## the gas-phase dissociative electron attachment e⁻ + Mg(NH2)(NHtBu) → Mg(NH2)⁻ + NHtBu
PBE0-D3(BJ)//ωB97X-D3(BJ) results
remark: not checked against measurements
thermodynamic energy threshold E_thr at 0 K: 2.13 eV

## the gas-phase ion-pair formation e⁻ + Te(NEt2)(OH) → Te(NEt2)⁺ + OH⁻ + e⁻
PBE0-D3(BJ)//ωB97X-D3(BJ) results
remark: not checked against measurements; a ground state's spin is unsure
thermodynamic energy threshold E_thr at 0 K: 8.29 eV